crystal	system	theory	remark	result
Si(100)-(2×1), with one Cl on each dimer atom	etch step (*Ge)2(*GeCl)SiCl + Cl(g) → (*Ge)(*GeCl)SiCl2 + *Ge• (Cl• breaking the Si-Ge back bond, from the Si side; Ge in place of three of the site's Si neighbours), 1.18 nm² cell	RPBE//r2SCAN+rVV10	r2SCAN+rVV10 missed its lab check on barriers; a structure isn't fully relaxed; its electronic state is in doubt; semilocal DFT tends to lower or remove radicals' barriers; the saddle covers only part of the step; the saddle may be that of another motion	Ea (relative to an intermediate) 0.25 eV
otherwise H-covered Ge(001)-2×1	reaction SiF4(g) → SiF3* + F* (dissociative adsorption) at the two atoms of one dimer (bare Ge and bare Ge), 2.56 nm² cell	HSE06-D3(BJ)//r2SCAN+rVV10 with a ωB97M-V cluster correction	r2SCAN+rVV10 missed its lab check on barriers	barrier height referenced to the adsorbed state 0.64 eV; ΔETS with reactants at infinite separation as reference 0.33 eV; reverse barrier 1.05 eV; overall kinetic barrier (largest cumulative energy climb between any state and a later one) 0.64 eV
β-PbF2 (111) facet	ligand transfer F* + SiHCl(CH3)2 → Cl* + SiHF(CH3)2, which hands Cl to a top Pb atom (originally bonded to 7 F), surface unit cell of 1.35 nm²	r2SCAN+rVV10	this method missed its lab check on barriers	E(TS) − E(adsorbed state) 0.43 eV; saddle-point energy relative to the separated reactants -0.05 eV
hydroxylated monoclinic-phase HfO2(-111) at 2.3 terminal plus 2.3 bridging OH per nm²	reaction O-H* + GeI4 → O-GeI3* + HI (first ligand exchange), 1.31 nm² surface cell	RPBE//r2SCAN+rVV10	r2SCAN+rVV10 missed its lab check on barriers; the saddle may be that of another motion	activation barrier, largest rise from a minimum to a saddle 0.64 eV; saddle-point energy relative to the reactant asymptote 1.09 eV; reverse energy barrier starting from an intermediate 0.35 eV; effective activation barrier E_eff (maximum height of any state above any preceding state, desorption included) 1.09 eV